{"compound": "KUBr6", "space_group": "R-3, #148", "method": "r2SCAN+rVV10", "magnetic moment per atom [μB/atom]": 0.0}
{"compound": "Bi7Ge8SbTe20", "space_group": "P3m1, #156", "method": "r2SCAN+D4", "magnetic moment per atom [μB/atom]": 0.0}
{"compound": "ThRu2P2", "space_group": "Pnma, #62", "method": "r2SCAN+rVV10", "magnetic moment per atom [μB/atom]": 0.0}
{"compound": "CoTh3Te2", "space_group": "C2/m, #12", "method": "r2SCAN meta-GGA", "magnetic moment per atom [μB/atom]": 0.0}
{"compound": "Hg2SnS2Br2", "space_group": "P21/c", "method": "r2SCAN+rVV10", "magnetic moment per atom [μB/atom]": 0.0}
{"compound": "W3Mn3B4", "space_group": "Amm2, #38", "method": "r2SCAN meta-GGA", "magnetic moment per atom [μB/atom]": 0.0}
{"compound": "Lu2SI2", "space_group": "P-3m1", "method": "r2SCAN+rVV10", "magnetic moment per atom [μB/atom]": 0.0}
{"compound": "La23ZrAl72", "space_group": "P-6m2", "method": "r2SCAN meta-GGA", "magnetic moment per atom [μB/atom]": 0.0}
{"compound": "wurtzite LiBr", "method": "HSE06 hybrid DFT", "magnetic moment per atom [μB/atom]": 0.0}
{"compound": "CaSe2O5", "space_group": "Pbca, #61", "method": "HSE06 hybrid DFT", "magnetic moment per atom [μB/atom]": 0.0}
{"compound": "PtBiSb", "space_group": "P2_13, #198", "method": "r2SCAN+rVV10", "magnetic moment per atom [μB/atom]": 0.0}
{"compound": "CrMoO4", "space_group": "Cmmm, #65", "method": "r2SCAN meta-GGA", "magnetic moment per atom [μB/atom]": 0.0}